Computed values

TaMn2Ga (P4/mmm), +3.6% biaxial strain in the (001) plane / DFT (LDA) / density of states within about 0.2 eV of the Fermi level 0.801 states/eV per atom / mean Fermi velocity 2.260 10⁵ m/s / spin polarisation near the Fermi level -69.62 % / largest spin moment on one atom 1.006 μB / magnetocrystalline anisotropy (positive for an easy axis) 0.244 meV/atom / magnetocrystalline anisotropy per volume (positive for an easy axis) 2.971 MJ/m³
BiEu2Sb2 (#71), +2% strain along the [010] axis, no transverse cell relaxation / DFT (r2SCAN) / density of states within about 0.2 eV of the Fermi level 1.448 states/eV per atom / spin polarisation near the Fermi level 79.80 % / largest spin moment on one atom 6.466 μB
B7P4Sb3 (#160) / DFT (r2SCAN) / formation energy 0.03 eV/atom
silver thiophosphate (#31), uniaxially strained by -3.6% along [010] / PBEsol+D3 (remark: doubtful) / hole mass (harmonic mean over directions) 0.778 m_e
C6H14Cl4CoSb2 (#14) / HSE06+D3 / calculated band gap 4.63 eV
Mg2AgAlTe4 (I-42m) / PET-OMAD-S (machine-learned potential) / volume 31.6 Å³/atom
FeNb6Ru (#200) / DFT-PBEsol / lowest optical phonon at the zone centre (negative if imaginary) 122.0 cm⁻¹
As2CuGa3Se2 (#115) / DFT-PBEsol / volume 22.1 Å³/atom
CuGe2LaZn (#119) / HSE12 / density of states within about 0.2 eV of the Fermi level 0.253 states/eV per atom
Al2As3B4PSb2 (#8), uniaxially strained by -1.5% along [010] / PET-OMat-S (machine-learned potential) / energy relative to the unstrained cell 2.158 meV/atom / uniaxial stress, positive in tension -2.458 GPa
Al3In2N3P2 (#160), +3% strain along the [0001] axis, no transverse cell relaxation / DFT (r2SCAN) / mean distance to the nearest neighbour 2.099 Å / shortest distance from N to its first shell of neighbours 1.918 Å / longest distance from N to its first shell of neighbours 2.189 Å
AgAu (#166) / DFT (r2SCAN) / density 14.55 g/cm³ / mean distance to the nearest neighbour 2.897 Å / lattice constant a 2.897 Å / lattice constant c 14.36 Å / shortest distance from Au to another atom 2.897 Å
wurtz-stannite Cu2FeS4Si, FM configuration / B1WC / magnetic moment 0.50 μB/atom
MgSn3 (#123) / hybrid DFT (HSE06) / calculated band gap 0.00 eV
B2CrGaO6 (#148) / DFT-PBEsol (remark: doubtful) / electron effective mass 2.37 m_e
AlNZr3 (#63) / DFT (r2SCAN) / longest distance from Zr to its first shell of neighbours 2.307 Å
ordered Al0.5Ga0.5Se (#8) / mBJ / hole mass (harmonic mean over directions) 0.592 m_e
BiCsKLaTe4 (#10) / hybrid DFT (HSE06) (remark: doubtful) / electron effective mass 0.24 m_e
Al3CuIrNiSc3 (#189) / SOGGA / formation energy -0.62 eV/atom
AlB5N6 (#156), -3.6% biaxial (10-10) strain at constant perpendicular cell length / DFT-PBEsol / energy relative to the unstrained cell 55.29 meV/atom / mean in-plane stress, positive in tension -38.78 GPa
Mg2Se5TeZn4 (#8), under biaxial strain of +1% in the (100) plane / DFT-PBEsol / calculated band gap 1.00 eV
tetragonal Ca3Mn2O7 / DFT-PBEsol (remark: not the ground state) / magnetic moment 0.50 μB/atom
NbSn2PtS8 (P2/m) / r2SCAN+rVV10 / formation energy -0.65 eV/atom
Pb5S5SeSn (#156) / MACE-MPA-0 (machine-learned potential) (remark: without LO-TO splitting) / highest zone-center phonon 253 cm-1
AgBr6MnSnTl (#146) / DFT-PBEsol / magnetic moment 0.50 μB/atom
CuO2Sr (#65), constrained to the SrAgO2 lattice / HLE17 / density of states within about 0.2 eV of the Fermi level 0.445 states/eV per atom
MoSTe (#186) / rev-vdW-DF2 / bulk modulus 52 GPa
Fe8V (#139), under biaxial strain of -1.5% in the (001) plane / DFT-PBEsol (remark: doubtful) / volume 10.9 Å³/atom
C6H6IN (P21/m) / DFT (LDA) / calculated band gap 3.37 eV
K5AgO2Se (P4/mmm), on the lattice of K5AgO2Po / PET-MAD-S 1.6 (machine-learned potential) / elastic constant C44 6.33 GPa / Poisson's ratio (Hill average) 0.288 / longitudinal speed of sound in a polycrystal 3.528 km/s / transverse speed of sound in a polycrystal 1.925 km/s / elastic Debye temperature 205.2 K
Al4Ni3Pt9 (#38) / SevenNet-l3i5 (machine-learned potential) / formation energy -0.69 eV/atom
Pt2S6Ti (#148), pressure: 3 GPa / r2SCAN+D3(BJ) / hole mass (harmonic mean over directions) 0.650 m_e